First-principles data

## amorphous HfO₂ network, one triplet O2 molecule, at one cell's bottleneck, in a ring of 4 Hf and 4 O atoms, centred 1.73 Å from the nearest atom of the undisturbed glass, closest contact O to O 2.17 Å
r2SCAN on r2SCAN+rVV10 geometries results
remark: not checked against measurements; a learned potential made the glass; bonds of the glass change; the search can miss sites where the gas takes an electron or reacts; for the intact gas, which may also react with the glass; the gas is partly an ion, which semilocal DFT favours; some of the gas's spin passes to the glass; a lower path may be missing; the top is approximate, as no saddle converged
energy barrier for permeation from the gas phase to the highest saddle point on the most favourable path through the glass: 3.56 eV
migration energy E_m (deepest site to the peak of the lowest-barrier path across the glass): 2.85 eV

## OSG network (SiCOH) of composition Si₂₂C₂₂O₃₃H₆₆ with as many CH3 groups as silicon atoms, one NO molecule, at one cell's bottleneck, centred 1.68 Å from the nearest atom of the undisturbed glass, closest contact O to H 2.50 Å
PBE0-D3(BJ) on r2SCAN+rVV10 geometries results
remark: not checked against measurements; the glass is a bond-switching model; the search can miss sites where the gas takes an electron or reacts; what the saddle joins is unconfirmed; one of the path's saddles is unconfirmed, so the barrier may be too low; a lower path may be missing; the top is approximate, as no saddle converged
energy barrier for permeation from the gas phase to the highest saddle point on the most favourable path through the glass: 0.12 eV
migration energy E_m (deepest site to the peak of the lowest-barrier path across the glass): 0.34 eV

## amorphous GeSe network, one H2 molecule
rev-vdW-DF2 on r2SCAN+rVV10 geometries results
remark: not checked against measurements; a learned potential made the glass; in some cells the top is approximate, as no saddle converged, or a lower path may be missing
gas permeation barrier, taken as the maximum insertion energy along the easiest path through the glass with respect to the free gas (median of 5 supercells): 0.74 eV
median migration energy E_m of 5 model cells (deepest site to the peak of the lowest-barrier path across the glass): 0.77 eV

## amorphous La₂Si₂O₇ network, one Ne atom
r2SCAN+rVV10 results
remark: not checked against measurements; a learned potential made the glass; in some cells the energy may include a settling of the glass, or the top is approximate, as no saddle converged, or the gas only turns or shifts at the saddle
gas permeation barrier, taken as the maximum insertion energy along the easiest path through the glass with respect to the free gas (median of 5 supercells): 1.37 eV
ZPE-corrected permeation barrier (highest point on the lowest-barrier path through the glass, relative to the free gas, median of 5 cells): 1.40 eV